First-principles data

r²SCAN run on ScRhAuZn (F-43m) finished: orbital-resolved DOS at E_F for Sc 3d (eV⁻¹ per Sc atom) = 0.59, orbital-resolved DOS at E_F for Rh 4d (eV⁻¹ per Rh atom) = 0.70, orbital-resolved DOS at E_F for Au 5d (eV⁻¹ per Au atom) = 0.12, orbital-resolved DOS at E_F for Zn 3d (eV⁻¹ per Zn atom) = 0.007
r²SCAN run on VW3P8 (Cm) finished: DOS at the Fermi level (SOC included) = 0.26 per eV per atom, spin-orbit-corrected cohesive energy E_coh = 4.99 eV/atom
r²SCAN+U run on Ag2MnAuCl8 (P-1) finished: average QTAIM atomic volume of Ag = 19.0 Å³, average QTAIM atomic volume of Mn = 10.4 Å³, average QTAIM atomic volume of Au = 19.9 Å³, average QTAIM atomic volume of Cl = 27.3 Å³
r²SCAN run on SrIr2InSn (P4/nmm) finished: mean atomic volume = 22.2 Å3/atom
r²SCAN+rVV10 run on LiCrP2S6 (C2/c) finished: electric field gradient V_zz at Li = -0.027 ×10²¹ V/m², EFG asymmetry (Li) = 0.20, Li quadrupolar coupling magnitude = 0.026 MHz, highest-frequency Li NQR line = 0.013 MHz, electric field gradient V_zz at Cr = 0.24 ×10²¹ V/m², EFG asymmetry (Cr) = 0.65
r²SCAN run on Y4MgAgAl2 (R-3m) finished: bare plasma frequency ω_pl = 2.69 eV, r.m.s. Fermi speed = 2.98 ×10⁵ m/s, resistivity–mean free path product (ρλ) = 22.4 ×10⁻¹⁶ Ω m², lowest free-carrier plasma energy = 2.65 eV, highest plasma frequency ω_p in any direction = 2.79 eV, resistivity scaling figure of merit ρλ for the best axis = 22.1 ×10⁻¹⁶ Ω m²
r²SCAN run on ScZrS (P4/nmm) finished: interband ε_2 at 0.5 eV = 39, interband ε_2 at 0.75 eV = 42, interband ε_2 at 1 eV = 25, interband ε_2 at 1.25 eV = 17, interband ε_2 at 1.5 eV = 14, interband ε_2 at 2 eV = 11
r²SCAN+U run on Ag2MnF8 (P-3m1) finished: ΔE to next VB (same spin) = 0.00 eV
r²SCAN run on DyZnGa (P6_3/mmc) finished: elastic tensor component C11 = 189 GPa, elastic tensor component C12 = 42.8 GPa, elastic tensor component C13 = 48.7 GPa, elastic tensor component C33 = 106 GPa, elastic tensor component C44 = 71.4 GPa
r²SCAN with spin–orbit coupling run on Fr2LiTlF6 (Fm-3m) finished: r2SCAN+SOC band gap = 3.42 eV
r²SCAN+U+rVV10 run on InVF2 (R-3m) finished: elastic tensor component C11 = 80.5 GPa, elastic tensor component C12 = 36.9 GPa, elastic tensor component C13 = 14.2 GPa, elastic tensor component C33 = 21.8 GPa, elastic tensor component C44 = 0.5 GPa, elastic tensor component C14 = -0.2 GPa
r²SCAN+U run on CaCr4O8 (R-3m) finished: real permittivity ε′ at 633 nm = 3.4, imaginary part of the dielectric function at 633 nm = 1.1
r²SCAN+U shifted to the HSE06 gap run on KSrTiF6 (Imma) finished: n_a(589 nm) = 1.43, index of refraction along b at a wavelength of 589 nm = 1.47, RI at 589 nm (along c) = 1.47
r²SCAN run on CeZn3 (Pnma) finished: number of electrons in occupied 5d states per Ce atom = 3.1, occupied Ce 5d band centre relative to E_F = -1.99 eV, number of electrons in occupied 4f states per Ce atom = 1.2, occupied Ce 4f band centre relative to E_F = -0.31 eV, number of electrons in occupied 3d states per Zn atom = 9.9, occupied Zn 3d band centre relative to E_F = -7.26 eV
r²SCAN run on Ba3Ag3Al8 (Immm) (remark: metallic, and in good metals electrons carry most of the heat) finished: Pugh ratio (K/G) = 1.54, longitudinal sound velocity = 4.46 km s⁻¹, transverse acoustic velocity = 2.63 km s⁻¹, average sound speed v_avg = 2.91 km s⁻¹, Debye temperature θ_D = 298 K, minimum phonon thermal conductivity = 0.64 W/mK
r²SCAN run on CsRbTiF6 (P312) finished: distance to the convex hull = 62 meV atom⁻¹, atomisation energy per atom = 4.75 eV/atom, crystallographic density D_x = 3.12 g/cc